TASK on r2SCAN geometries predicts that the F-43m InSb host with zinc incorporated at 6.25% of the indium lattice positions (9.0×10²⁰ cm⁻³) (ordered doping with neutral centers, lattice parameters constrained to undoped r2SCAN+rVV10 values, excluding spin-orbit coupling) (remark: not checked against measurements) has a shift of the valence band edge on doping (aligned at the host's cores) of 0.086 eV, a spectral weight kept by the valence band edge of 99 %, a share of the valence band edge on Zn of 1.6 %, a shift of the conduction band edge on doping (aligned at the host's cores) of 0.096 eV, a spectral weight kept by the conduction band edge of 99 % and a share of the conduction band edge on Zn of 2.7 %.